crystal & space group & case & theory & remark & result \\
\hline
Sr4Pd2Au & R3m & R3m order with 75% unlike pairs & LDA & doubtful: it includes the strain energy of another functional's geometry & formation energy -0.5 eV per atom \\
trigonal Hf5Mo4 & P-3m1 & - & PBEsol & - & electronic DOS in a window of about ±0.2 eV centered on the Fermi energy 1.156 states/eV per atom; shear modulus (VRH average) 53.43 GPa; modulus of elasticity (Hill average) 143.7 GPa; single-crystal elastic constant C11 225.0 GPa; single-crystal elastic constant C12 114.9 GPa; single-crystal elastic constant C13 117.1 GPa \\
trigonal In2GaAlN4 & P3m1 & - & B3PW91 & - & theoretical smallest direct gap 1.851 eV \\
tetragonal LuRhIn5 & P4/mmm & on the lattice of ScRhIn5 & r2SCAN & - & electronic DOS in a window of about ±0.2 eV centered on the Fermi energy 0.283 states/eV per atom \\
orthorhombic CaB4O7 & Cmcm & - & r2SCAN & - & electron effective mass 0.78 mₑ \\
Rb2Pt3S4 & Fmmm & - & GW (G0W0 from PBE) & - & theoretical smallest direct gap 2.483 eV \\
tetragonal Na2SnBrI3 & I4mm & - & HSE06 & - & formation energy -1.0 eV per atom \\
orthorhombic Co3Ni3Pt2 & Pmmm & - & PET-OMat-S (machine-learned potential) & - & mean atomic volume 12 Å^3/atom \\